{"formula": "interface of InGaSb (31.25% In) with In0.25Al0.375Ga0.375Sb, (001) orientation, at the in-plane lattice constant of In0.125Al0.875Sb", "xc": "HSE06 + SOC", "conduction band offset of In0.25Al0.375Ga0.375Sb with respect to In0.3125Ga0.6875Sb [eV]": 0.401, "valence band offset of In0.3125Ga0.6875Sb with respect to In0.25Al0.375Ga0.375Sb [eV]": 0.177, "calculated band gap of In0.3125Ga0.6875Sb [eV]": 0.299, "calculated band gap of In0.25Al0.375Ga0.375Sb [eV]": 0.878}
{"formula": "interface of InGaAs (93.75% In) with InAlSb (12.5% In), (001) orientation, at the in-plane lattice constant of In0.875Al0.125As", "xc": "HSE06 + SOC", "conduction band offset of In0.125Al0.875Sb with respect to In0.9375Ga0.0625As [eV]": 1.29, "valence band offset of In0.9375Ga0.0625As with respect to In0.125Al0.875Sb [eV]": -0.375, "calculated band gap of In0.9375Ga0.0625As [eV]": 0.322, "calculated band gap of In0.125Al0.875Sb [eV]": 1.23}
{"formula": "GaAs/ZnSe0.375Te0.625 on In0.3125Ga0.6875As(110)", "xc": "HSE06 + SOC", "remark": "this method failed a lab check: barrier for electrons", "conduction band offset of ZnSe0.375Te0.625 with respect to GaAs [eV]": 0.751}
{"formula": "interface of InGaAs (43.75% In) with In0.125Al0.125Ga0.75As0.9375Sb0.0625, (001) orientation, at the in-plane lattice constant of GaAs", "xc": "HSE06 + SOC", "conduction band offset of In0.125Al0.125Ga0.75As0.9375Sb0.0625 with respect to In0.4375Ga0.5625As [eV]": 0.329, "valence band offset of In0.4375Ga0.5625As with respect to In0.125Al0.125Ga0.75As0.9375Sb0.0625 [eV]": 0.0455, "calculated band gap of In0.4375Ga0.5625As [eV]": 0.784, "calculated band gap of In0.125Al0.125Ga0.75As0.9375Sb0.0625 [eV]": 1.16}
{"formula": "interface of InAlAs (6.25% In) with InAlAs (50% In), (001) orientation, at the in-plane lattice constant of InP", "xc": "HSE06 + SOC", "conduction band offset of In0.5Al0.5As with respect to In0.0625Al0.9375As [eV]": -0.156, "valence band offset of In0.0625Al0.9375As with respect to In0.5Al0.5As [eV]": -0.0741, "calculated band gap of In0.0625Al0.9375As [eV]": 1.66, "calculated band gap of In0.5Al0.5As [eV]": 1.43}
{"formula": "interface of InAsSb (6.25% Sb) with In0.375Al0.625As0.875Sb0.125, (001) orientation, at the in-plane lattice constant of InAs", "xc": "HSE06 + SOC", "conduction band offset of In0.375Al0.625As0.875Sb0.125 with respect to InAs0.9375Sb0.0625 [eV]": 0.745, "valence band offset of InAs0.9375Sb0.0625 with respect to In0.375Al0.625As0.875Sb0.125 [eV]": 0.0757, "calculated band gap of InAs0.9375Sb0.0625 [eV]": 0.212, "calculated band gap of In0.375Al0.625As0.875Sb0.125 [eV]": 1.03}
{"formula": "interface of SiGe (3.125% Ge) with Si, (001) orientation, at the in-plane lattice constant of Si0.25Ge0.75", "xc": "HSE06 + SOC", "conduction band offset of Si with respect to Si0.96875Ge0.03125 [eV]": -0.0211, "valence band offset of Si0.96875Ge0.03125 with respect to Si [eV]": 0.0198, "calculated band gap of Si0.96875Ge0.03125 [eV]": 0.629, "calculated band gap of Si [eV]": 0.627}
{"formula": "interface of In0.4375Ga0.5625As0.1875P0.8125 with InAlP (12.5% In), (001) orientation, at the in-plane lattice constant of GaAs", "xc": "HSE06 + SOC", "conduction band offset of In0.125Al0.875P with respect to In0.4375Ga0.5625As0.1875P0.8125 [eV]": -0.265, "valence band offset of In0.4375Ga0.5625As0.1875P0.8125 with respect to In0.125Al0.875P [eV]": 0.474, "calculated band gap of In0.4375Ga0.5625As0.1875P0.8125 [eV]": 1.74, "calculated band gap of In0.125Al0.875P [eV]": 1.95}